First-principles data

1. Pt-Cu-Al compound Pt2CuAl [#123], Ga incorporated on the Cu sublattice, 1 out of 8: MVS average DOS within approximately ±0.4 eV of the Fermi level 0.213 states/eV per atom
2. K2Cu3Se4O12 [P-1]: HSE06 (remark: doubtful) theoretical widest gap in the density of states around E_F 3.259 eV
3. La-Cu-Ga compound LaCuGa [#157], Pt incorporated on the Cu sublattice (next to 3 Ga and 6 La), 1 out of 18: HSE06 average DOS within approximately ±0.4 eV of the Fermi level 0.458 states/eV per atom
4. calcium cobalt antimonide CaCoSb2 [#129], (101)-oriented surface, 7.8 Å thick layer: HISS (remark: doubtful: it includes the strain energy of another functional's geometry) surface energy 0.44 J/m²
5. YCd2BiO6 [R3]: rev-vdW-DF2 theoretical ε(lowest unoccupied) − ε(highest occupied) 1.093 eV
6. Y3Zn2Si4 [C2/m]: PET-OMat-S (machine-learned potential) volume per atom 19.2 A^3/atom
7. Mg-Sc-Rh-Pt compound MgScRhPt [#216], (110)-oriented surface, 4.5 Å thick layer: r2SCAN average DOS within approximately ±0.2 eV of the Fermi level 0.321 states/eV per atom
8. cesium cadmium phosphide CsCd4P3 [#123], neutral P vacancy defect (4-fold site), 32-atom cell, chemical potentials of the pure elements: LDA (remark: doubtful: it includes the strain energy of another functional's geometry) ΔE_f 1.65 eV
9. cobalt gold silicide Co2AuSi4 [#166], As incorporated on the Si sublattice (10-fold site), 1 out of 16: AM05 (remark: doubtful: it includes the strain energy of another functional's geometry) substitution energy 0.92 eV
10. Ti2Au2C [R-3m], (10-11) surface, 5.2 Å film: AM05 work function 3.59 eV
11. calcium magnesium boride CaMg3B16 [#6]: MACE-MPA-0 (machine-learned potential) volume per atom 9.1 A^3/atom
12. RbSO4F [#2], N incorporated on the O sublattice (site 4 of 4), 1 out of 16: optPBE-vdW (remark: doubtful: it includes the strain energy of another functional's geometry) substitution energy 2.22 eV